Compound  Space group  Functional  Result
AgRhO3  No. 51  r²SCAN  mean Bader atomic volume of silver 15.7 Å^3; mean Bader atomic volume of rhodium 10.9 Å^3; mean Bader atomic volume of oxygen 10.5 Å^3
ScGa  No. 141  r²SCAN  mean Bader atomic volume of scandium 12.7 Å^3; mean Bader atomic volume of gallium 27.1 Å^3
Sr2VMoO6  No. 65  r2SCAN+U  mean Bader atomic volume of strontium 15.7 Å^3; mean Bader atomic volume of vanadium 6.8 Å^3; mean Bader atomic volume of molybdenum 9.7 Å^3; mean Bader atomic volume of oxygen 12.3 Å^3
TbRuGa3  Pm-3m  r²SCAN  mean Bader atomic volume of terbium 16.2 Å^3; mean Bader atomic volume of ruthenium 19.7 Å^3; mean Bader atomic volume of gallium 17.0 Å^3
Pu2Pt3Si5  No. 72  r²SCAN  mean Bader atomic volume of plutonium 19.7 Å^3; mean Bader atomic volume of platinum 22.5 Å^3; mean Bader atomic volume of silicon 13.2 Å^3
Mg2Pd9Zn  No. 123  r²SCAN  mean Bader atomic volume of magnesium 5.3 Å^3; mean Bader atomic volume of palladium 17.5 Å^3; mean Bader atomic volume of zinc 11.2 Å^3
Nd2ONCl  No. 156  r²SCAN  mean Bader atomic volume of neodymium 18.7 Å^3; mean Bader atomic volume of oxygen 14.8 Å^3; mean Bader atomic volume of nitrogen 18.1 Å^3; mean Bader atomic volume of chlorine 29.0 Å^3
CaIn(BO3)2  No. 148  r²SCAN  mean Bader atomic volume of calcium 11.9 Å^3; mean Bader atomic volume of indium 11.4 Å^3; mean Bader atomic volume of boron 1.5 Å^3; mean Bader atomic volume of oxygen 14.9 Å^3
C4H16In2N2Sb2Se7  No. 15  r2SCAN+rVV10  mean Bader atomic volume of nitrogen 10.4 Å^3; mean Bader atomic volume of hydrogen 5.6 Å^3; mean Bader atomic volume of indium 20.6 Å^3; mean Bader atomic volume of antimony 27.5 Å^3; mean Bader atomic volume of carbon 9.8 Å^3; mean Bader atomic volume of selenium 37.6 Å^3
ordered NaIn0.5Ga1.5I3  No. 12  r2SCAN+rVV10  mean Bader atomic volume of sodium 10.4 Å^3; mean Bader atomic volume of indium 30.6 Å^3; mean Bader atomic volume of gallium 25.0 Å^3; mean Bader atomic volume of iodine 49.5 Å^3
NaLi3MnH6  No. 166  r²SCAN  mean Bader atomic volume of sodium 10.5 Å^3; mean Bader atomic volume of lithium 3.6 Å^3; mean Bader atomic volume of manganese 12.1 Å^3; mean Bader atomic volume of hydrogen 12.4 Å^3
BaNi8As4  I4/m  r²SCAN  mean Bader atomic volume of barium 25.1 Å^3; mean Bader atomic volume of nickel 11.9 Å^3; mean Bader atomic volume of arsenic 18.1 Å^3
CoRh9Ir2  No. 123  r²SCAN  mean Bader atomic volume of cobalt 10.2 Å^3; mean Bader atomic volume of rhodium 13.7 Å^3; mean Bader atomic volume of iridium 15.3 Å^3
MgAu7Ga2Bi2  No. 12  r²SCAN  mean Bader atomic volume of magnesium 5.7 Å^3; mean Bader atomic volume of gold 23.0 Å^3; mean Bader atomic volume of gallium 15.8 Å^3; mean Bader atomic volume of bismuth 26.5 Å^3
NaBaFe4As4  No. 65  r²SCAN  mean Bader atomic volume of sodium 10.8 Å^3; mean Bader atomic volume of barium 26.6 Å^3; mean Bader atomic volume of iron 13.2 Å^3; mean Bader atomic volume of arsenic 29.1 Å^3
Ta14WFe  Cmmm  r²SCAN  mean Bader atomic volume of tantalum 17.4 Å^3; mean Bader atomic volume of tungsten 20.1 Å^3; mean Bader atomic volume of iron 15.3 Å^3
LiYHfS4  Imma  r²SCAN  mean Bader atomic volume of lithium 4.0 Å^3; mean Bader atomic volume of yttrium 14.2 Å^3; mean Bader atomic volume of hafnium 12.3 Å^3; mean Bader atomic volume of sulfur 32.5 Å^3
RbNpBr6  No. 12  r2SCAN+rVV10  mean Bader atomic volume of rubidium 30.6 Å^3; mean Bader atomic volume of neptunium 18.2 Å^3; mean Bader atomic volume of bromine 39.7 Å^3
ordered Ta0.2Nb0.8C  No. 71  r²SCAN  mean Bader atomic volume of tantalum 10.8 Å^3; mean Bader atomic volume of niobium 10.8 Å^3; mean Bader atomic volume of carbon 11.6 Å^3
Ca2Ni3IrSb4  No. 115  r²SCAN  mean Bader atomic volume of calcium 14.2 Å^3; mean Bader atomic volume of nickel 16.0 Å^3; mean Bader atomic volume of iridium 24.6 Å^3; mean Bader atomic volume of antimony 24.9 Å^3
Ca2Pt3Si5  No. 72  r²SCAN  mean Bader atomic volume of calcium 12.8 Å^3; mean Bader atomic volume of platinum 24.8 Å^3; mean Bader atomic volume of silicon 14.4 Å^3
KNaTeCl6  No. 149  r2SCAN+rVV10  mean Bader atomic volume of potassium 21.8 Å^3; mean Bader atomic volume of sodium 9.0 Å^3; mean Bader atomic volume of tellurium 17.1 Å^3; mean Bader atomic volume of chlorine 35.6 Å^3
ScZrPd2  No. 63  r²SCAN  mean Bader atomic volume of scandium 10.7 Å^3; mean Bader atomic volume of zirconium 14.9 Å^3; mean Bader atomic volume of palladium 24.1 Å^3
Ca2YPd2  P4/mbm  r²SCAN  mean Bader atomic volume of calcium 15.0 Å^3; mean Bader atomic volume of yttrium 26.4 Å^3; mean Bader atomic volume of palladium 33.9 Å^3